Calculated properties

* In3AsP2 (Cc): HSE06 with spin-orbit coupling where it matters, over all directions electron band mass 0.07 m0